Relaxed structures from a DFT study of the reaction O-H* + NbF5 → O-NbF4* + HF (first ligand exchange) on hydroxylated α-Al2O3(0001), with 15.3 bridging OH per nm²

They can include metastable forms, forms that only their symmetry keeps from distorting, and reference structures, such as a clean host or a free molecule. Many lattices were held, and may come from another functional. Learned potentials proposed many of the starting structures, and made any amorphous part.

A slab (49 Al, 4 F, 20 H, 1 Nb and 84 O atoms), relaxed in r2SCAN+rVV10 with the first 35 atoms held:
158
Lattice="12.5758 0 0 -6.2879 10.891 0 0 0 22.5" pbc="T T F"
Al 0.001 0 6
Al 8.085 1.556 6
Al 3.594 3.112 6
Al -0.897 4.668 6
Al 7.187 6.224 6
Al 2.696 7.78 6
Al -1.796 9.335 6
O 11.002 0.59 6.137
O 1.299 1.069 6.137
O 3.871 1.453 6.137
O 6.511 2.146 6.137
O 9.383 2.625 6.137
O -0.621 3.009 6.137
O 2.019 3.702 6.137
O 4.892 4.181 6.137
O 7.464 4.565 6.137
O -2.472 5.258 6.137
O 0.401 5.737 6.137
O 2.972 6.121 6.137
O 5.612 6.814 6.137
O -4.091 7.293 6.137
O -1.519 7.677 6.137
O 1.121 8.369 6.137
O 3.994 8.848 6.137
O 6.565 9.233 6.137
O -3.37 9.925 6.137
O -0.498 10.404 6.137
O 2.074 10.789 6.137
Al 5.391 1.038 7.002
Al 0.899 2.594 7.002
Al 8.984 4.149 7.002
Al 4.492 5.705 7.002
Al 0.001 7.261 7.002
Al -4.491 8.817 7.002
Al 3.594 10.373 7.002
Al 2.695 0.517 7.279
Al 10.779 2.073 7.28
Al 6.291 3.63 7.28
Al 1.797 5.187 7.273
Al -2.696 6.744 7.278
Al 5.392 8.299 7.28
Al 0.899 9.857 7.279
O 4.277 0.07 8.28
O 6.789 0.562 8.28
O 9.6 0.933 8.279
O -0.214 1.619 8.28
O 2.296 2.112 8.272
O 5.11 2.49 8.279
O 7.871 3.178 8.283
O 10.381 3.669 8.278
O 0.613 4.042 8.273
O 3.379 4.733 8.275
O 5.89 5.224 8.28
O 8.702 5.597 8.281
O -1.12 6.293 8.271
O 1.397 6.785 8.272
O 4.21 7.155 8.272
O 6.973 7.843 8.279
O -3.094 8.339 8.276
O -0.287 8.714 8.278
O 2.478 9.405 8.279
O 4.991 9.893 8.277
O -4.774 10.264 8.276
Al 3.597 3.105 9.137
Al -0.904 4.668 9.137
Al 2.697 7.785 9.143
Al 8.089 1.556 9.159
Al 7.193 6.222 9.154
Al -1.804 9.34 9.155
Al 6.291 10.881 9.156
Al 5.392 1.038 9.615
Al 0.891 2.572 9.6
Al 8.981 4.148 9.619
Al 4.504 5.707 9.598
Al -0.017 7.283 9.594
Al -4.49 8.814 9.614
Al 3.596 10.375 9.613
O 2.203 3.593 10.435
O 0.195 5.635 10.416
O 2.97 6.346 10.432
O 8.365 0.128 10.462
O 11.191 0.474 10.467
O 1.118 0.951 10.459
O 3.865 1.679 10.46
O 6.693 2.039 10.475
O 9.206 2.524 10.478
O -0.61 3.228 10.468
O 4.69 4.082 10.477
O 7.459 4.787 10.468
O -2.282 5.141 10.477
O 5.8 6.701 10.459
O 8.304 7.181 10.469
O -1.527 7.9 10.462
O 1.305 8.254 10.464
O 3.809 8.733 10.459
O 6.564 9.447 10.464
O -3.181 9.811 10.465
O -0.678 10.295 10.463
Al 1.774 5.203 11.225
Al 2.7 0.507 11.406
Al 10.793 2.063 11.415
Al 6.284 3.631 11.413
Al -2.692 6.736 11.405
Al 5.391 8.285 11.405
Al 0.912 9.865 11.391
Al 8.071 1.586 11.732
Al 3.566 3.122 11.696
Al -0.893 4.654 11.706
Al 7.162 6.239 11.719
Al 2.69 7.802 11.719
Al -1.796 9.346 11.723
Al 6.269 10.889 11.723
O -1.268 6.206 12.545
O 4.205 7.289 12.543
O 6.938 0.451 12.6
O 9.609 1.109 12.578
O -0.41 1.515 12.624
O 2.416 2.023 12.566
O 5.081 2.687 12.581
O 7.653 3.101 12.633
O -1.968 3.541 12.649
O 0.696 4.329 12.581
O 3.109 4.704 12.593
O 6.017 5.122 12.597
O 8.696 5.767 12.588
O 1.548 6.634 12.585
H 0.65 7.027 12.611
O 6.763 7.758 12.623
O -2.937 8.222 12.601
H 7.503 8.39 12.645
O -0.245 8.871 12.565
O 2.275 9.316 12.61
O 5.126 9.764 12.591
O -4.765 10.43 12.574
O -2.218 10.865 12.621
H 4.813 0.6 12.672
H 0.366 2.097 12.68
H 8.392 3.733 12.681
H 3.855 5.34 12.68
H 3.036 9.92 12.663
H 7.289 0.185 13.455
H 9.776 1.363 13.487
H 2.653 1.905 13.492
H 5.2 2.898 13.509
H -1.546 3.283 13.478
H 6.333 4.872 13.47
H 8.773 6.051 13.501
H -1.245 6.246 13.505
H 4.279 7.382 13.497
H -2.666 8.071 13.509
H -0.084 9.102 13.482
H 5.435 9.496 13.461
H -4.609 10.693 13.482
Nb 1.532 4.94 14.186
F 0.311 6.282 14.829
F 2.649 3.55 14.888
F 2.894 6.097 14.876
F 0.237 3.873 15.098
